{"formula": "elementary step CH3CH2I* → CH3CHI* + H* on O-covered Ru(0001) with 9.8 preadsorbed O atoms per nm²", "case": "1.02 nm² of surface per periodic cell", "xc": "optB88-vdW//rev-vdW-DF2", "remark": "the same calculation in rev-vdW-DF2 missed its lab check on clean surfaces' barriers; the layer rearranges into a higher form than its reference, and a lower one may exist; the clean surface's value is doubtful", "ΔΔE_TS (covered − clean, each vs. gas phase) [eV]": 1.33}
{"formula": "boron-assisted abstraction MoCl5* + B* → MoCl4* + BCl* on Mo(321) precovered with 16.2 B per nm²", "case": "1.11 nm² of surface per periodic cell", "xc": "r²SCAN+rVV10//rev-vdW-DF2", "remark": "the same calculation in rev-vdW-DF2 missed its lab check on clean surfaces' barriers; the search may have missed a lower arrangement of the layer; the clean surface was searched harder than the layer", "ΔΔE_TS (covered − clean, each vs. gas phase) [eV]": 3.06}
{"formula": "bond-breaking step (CH3)2NNH2* → N(CH3)2* + NH2* on Rh(111) with a pre-adsorbed (Cp) layer of 1.9 nm⁻²", "case": "1.57 nm² of surface per periodic cell", "xc": "RPBE//rev-vdW-DF2", "remark": "the clean surface's cell may differ in width", "ΔΔE_TS (covered − clean, each vs. gas phase) [eV]": 0.58}
{"formula": "reaction Ir(C2H4)2(acac)* → Ir(C2H4)(acac)* + C2H4* on Ir(211) precovered with 7.7 CO per nm²", "case": "1.82 nm² cell, acac: acetylacetonate", "xc": "rev-vdW-DF2", "remark": "this method missed its lab check on clean surfaces' barriers; DFT didn't follow the whole path; the clean surface's value is doubtful; it binds differently on the clean surface", "ΔΔE_TS (covered − clean, each vs. gas phase) [eV]": 3.27}